| Formula | Symmetry | Method | Result |
|---|---|---|---|
| MgMoPt2 | P4/mmm, no. 123 | r²SCAN | states at the Fermi level per eV per atom of its element (Mo 4d) 1.07; states at the Fermi level per eV per atom of its element (Pt 5d) 0.30 |
| Sc4In | I4/m, no. 87 | r²SCAN | states at the Fermi level per eV per atom of its element (Sc 3d) 0.77; states at the Fermi level per eV per atom of its element (In 5s) 0.007; states at the Fermi level per eV per atom of its element (In 5p) 0.22 |
| BaIr2Zn2 | I4/mmm, no. 139 | r²SCAN | states at the Fermi level per eV per atom of its element (Ba 5d) 0.13; states at the Fermi level per eV per atom of its element (Ir 5d) 0.28; states at the Fermi level per eV per atom of its element (Zn 3d) 0.008 |
| BaRhSiN | P4/nmm | r²SCAN | states at the Fermi level per eV per atom of its element (Ba 5d) 0.029; states at the Fermi level per eV per atom of its element (Rh 4d) 0.12; states at the Fermi level per eV per atom of its element (Si 3p) 0.044; states at the Fermi level per eV per atom of its element (N 2p) 0.055 |
| Sc2CoGeSi | C2/m, no. 12 | r²SCAN | states at the Fermi level per eV per atom of its element (Sc 3d) 0.77; states at the Fermi level per eV per atom of its element (Co 3d) 0.60; states at the Fermi level per eV per atom of its element (Ge 4s) 0.013; states at the Fermi level per eV per atom of its element (Ge 4p) 0.13; states at the Fermi level per eV per atom of its element (Si 3p) 0.19 |
| Sc2CuAs | P21/m, no. 11 | r²SCAN | states at the Fermi level per eV per atom of its element (Sc 3d) 1.19; states at the Fermi level per eV per atom of its element (Cu 3d) 0.11; states at the Fermi level per eV per atom of its element (As 4s) 0.011; states at the Fermi level per eV per atom of its element (As 4p) 0.079 |
| FeNi12Si3 | P4/mmm, no. 123 | r²SCAN | states at the Fermi level per eV per atom of its element (Fe 3d) 0.11; states at the Fermi level per eV per atom of its element (Ni 3d) 0.61; states at the Fermi level per eV per atom of its element (Si 3p) 0.11 |
| Ni3SiS4 | C2, no. 5 | r²SCAN | states at the Fermi level per eV per atom of its element (Ni 3d) 0.39; states at the Fermi level per eV per atom of its element (Si 3p) 0.026; states at the Fermi level per eV per atom of its element (S 3p) 0.090 |